DFT results

Q: What does DFT-PBEsol give for a neutral As vacancy defect (Vac_As) (site 3 of 3) in AlIn5As6 (P31m) (pure-element reservoirs, 36-atom supercell) (remark: doubtful)?
A: The formation energy is 2.24 eV.

Q: What does SG4 give for a neutral La vacancy defect (Vac_La) (site 3 of 3) in La8GeSe7 (I4/mmm) (pure-element reservoirs, 32-atom supercell) (remark: doubtful: it includes the strain energy of another functional's geometry)?
A: The formation energy is 3.15 eV.

Task: estimate the DFT (LDA) result for a neutral As vacancy (site 1 of 3) in Al6PAs3Sb2 (P3m1) (48-atom cell, from the pure elements) (remark: doubtful: it includes the strain energy of another functional's geometry).
Answer: formation energy 3.49 eV

Task: estimate the DFT-PBEsol result for a neutral Ti vacancy defect (Vac_Ti) (site 2 of 3) in Ti3MnC2As2 (P3m1) (pure-element reservoirs, 32-atom supercell).
Answer: formation energy 5.00 eV

Q: What does PET-OMat-S (machine-learned potential) give for a neutral Rh vacancy defect (Vac_Rh) in In2NiRh4Mg (P4/mmm) (pure-element reservoirs, 32-atom supercell)?
A: The formation energy is 0.84 eV.

Q: What does AM05 give for neutral Cs on the Rb site (Cs_Rb) in ordered Cs0.5Rb0.5H (Cmmm) (+1.2% biaxial (110) strain, 32-atom supercell, elemental reference states)?
A: The formation energy is -0.02 eV.

Q: What does DFT-r2SCAN give for a neutral In vacancy defect (Vac_In) in InRu3Nb2 (P4/mmm) (pure-element reservoirs, 24-atom supercell)?
A: The formation energy is 1.43 eV.

Task: estimate the DFT-HSE06 result for a neutral Ga vacancy defect (Vac_Ga) in Ga3NiSc3Si2 (P31m) (pure-element reservoirs, 27-atom supercell) (remark: doubtful: it includes the strain energy of another functional's geometry).
Answer: formation energy 1.26 eV

Q: What does optB88-vdW give for neutral B in an interstitial position (B_i) in InCu (P63/mmc) (24-atom supercell, Cu-rich conditions) (remark: doubtful: it includes the strain energy of another functional's geometry)?
A: The formation energy is 1.46 eV.

Task: estimate the vdW-DF-cx result for neutral Ge on the Au site (Ge_Au) (4-fold site) in Ga4Au3Ba2Ge (P-4m2) (pure-element reservoirs, 30-atom supercell) (remark: doubtful: it includes the strain energy of another functional's geometry).
Answer: formation energy 0.10 eV

Task: estimate the DFT-HSE06 result for neutral O in an interstitial position (O_i) in Zn7Pd (Fm-3m) (32-atom supercell, Pd-rich conditions) (remark: doubtful: it includes the strain energy of another functional's geometry).
Answer: formation energy -0.76 eV

Q: What does SevenNet-l3i5 (machine-learned potential) give for the neutral Rb self-interstitial (Rb_i) in LiRbTeCl6 (P312) (pure-element reservoirs, 27-atom supercell)?
A: The formation energy is -2.78 eV.

Task: estimate the r²SCAN+rVV10 result for neutral Hf on the Sr site (Hf_Sr) in TiHfSr2O6 (C2/m) (pure-element reservoirs, 30-atom supercell) (remark: doubtful: it includes the strain energy of another functional's geometry).
Answer: formation energy 2.62 eV

Task: estimate the PET-OMat-S (machine-learned potential) result for a neutral Y vacancy defect (Vac_Y) in Al8AgY2 (P4/mmm) (pure-element reservoirs, 33-atom supercell).
Answer: formation energy 2.40 eV

Q: What does optPBE-vdW give for a neutral Cu vacancy defect (Vac_Cu) (site 4 of 4) in Sn8Cu7Au (P-3m1) (pure-element reservoirs, 48-atom supercell) (remark: doubtful: it includes the strain energy of another functional's geometry)?
A: The formation energy is 0.22 eV.

Q: What does DFT-HSE06 give for a neutral Sn vacancy defect (Vac_Sn) in Sn2Y2La2O (I4/mmm) (pure-element reservoirs, 35-atom supercell) (remark: doubtful: it includes the strain energy of another functional's geometry)?
A: The formation energy is 3.67 eV.

Task: estimate the MACE-MPA-0+D3(BJ) (machine-learned potential) result for the neutral Sc self-interstitial (Sc_i) in Al4GaSc3N8 (Cm) (pure-element reservoirs, 32-atom supercell).
Answer: formation energy 3.41 eV

Q: What does OFR2 give for neutral Yb on the Cd site (Yb_Cd) in CdYbGe (P31m) (pure-element reservoirs, 27-atom supercell) (remark: doubtful: it includes the strain energy of another functional's geometry)?
A: The formation energy is -0.35 eV.

Q: What does DFT-HSE06 give for a neutral Sn vacancy defect (Vac_Sn) (3-fold site) in Sn3Al2Ba3 (P21/m) (pure-element reservoirs, 32-atom supercell) (remark: doubtful: it includes the strain energy of another functional's geometry)?
A: The formation energy is 1.77 eV.

Q: What does DFT-PBEsol give for neutral P on the As site (P_As) (site 2 of 5) in Al7InPAs7 (Cm) (pure-element reservoirs, 32-atom supercell)?
A: The formation energy is -0.21 eV.

Q: What does DFT-PBEsol give for a neutral Al vacancy (site 7 of 8) in Ti3CuAl8 (Imm2) (24-atom cell, from the pure elements)?
A: The formation energy is 2.04 eV.

Q: What does DFT-PBEsol give for neutral C on the Si site (C_Si) (site 11 of 11) in Ge4Si11C (Cm) (pure-element reservoirs, 32-atom supercell)?
A: The formation energy is 1.22 eV.

Q: What does DFT (LDA) give for a neutral Li vacancy defect (Vac_Li) in ordered Na0.75Li0.25I (Cmmm) (pure-element reservoirs, 32-atom supercell) (remark: doubtful: it includes the strain energy of another functional's geometry)?
A: The formation energy is 3.50 eV.

Task: estimate the DFT-HSE06 result for a neutral Sc vacancy defect (Vac_Sc) in ScSeS (C2/m) (pure-element reservoirs, 36-atom supercell) (remark: doubtful: it includes the strain energy of another functional's geometry).
Answer: formation energy 7.31 eV